First-principles data

[r²SCAN+rVV10] clean rhenium (0001) surface, reaction H2O → OH* + H* (dissociative adsorption), lateral cell area of 1.05 nm²: QTAIM (Bader) charge of the reacting O atom at the transition state = -1.09 e, QTAIM (Bader) charge of the reacting H atom at the transition state = 0.05 e
[r²SCAN+rVV10] bare amorphous Al2O3, etch step *AlBr2 + HBr(g) → *AlBr2-Br + H (on 1 Br) (HBr splitting its H-Br bond; once the site has reacted with 2 HBr), at a site with one Al that starts bonded to O at 1.70, O at 1.78, O at 1.83 and Br at 2.29 Å, 1.11 nm² cell (remark: one patch of a glass that a learned potential made; the path only exchanges a proton, and ends with the molecule whole; the reference surface relaxed to a lower form; the site starts with other ligands than the equation's; charges from the smooth valence density): net atomic charge of the reacting O in the TS from Bader analysis = -1.65 e, net atomic charge of the reacting Al in the TS from Bader analysis = 2.44 e, net atomic charge of the reacting Br in the TS from Bader analysis = -0.48 e, net atomic charge of the reacting H in the TS from Bader analysis = 0.28 e
[r²SCAN+rVV10] a-Ta2O5 surface with OH coverage of 4.7 nm⁻², etch step *Ta + *OH + HF(g) → *Ta-F + H2O(g) (HF turning OH into H2O), initial Ta coordination: O at 1.90, O at 1.90, O at 1.90, O at 2.04, O at 2.09, O at 2.10 Å, lateral cell area 1.27 nm² (remark: one patch of a glass that a learned potential made; the saddle covers only a later part of the step; the surface is metastable, as it has a lower form; charges from the smooth valence density): net atomic charge of the reacting O in the TS from Bader analysis = -1.29 e, net atomic charge of the reacting F in the TS from Bader analysis = -0.80 e, net atomic charge of the reacting H in the TS from Bader analysis = 0.71 e
[r²SCAN+rVV10] SiO2(101) (α-cristobalite, 4.9 single silanols/nm²), reaction O-Sn(iPr)(NMe2)2* + NH3 → O-Sn(iPr)(NH2)(NMe2)* + HNMe2 (co-reactant's ligand exchange; following O-H* + Sn(iPr)(NMe2)3 → O-Sn(iPr)(NMe2)2* + HNMe2; the grafted Sn is bonded to one O of the surface), lateral cell size 1.63 nm² (remark: the saddle covers only part of the step; charges from the smooth valence density): Bader charge QB (reacting O, TS) = -1.51 e, Bader charge QB (reacting Sn, TS) = 1.99 e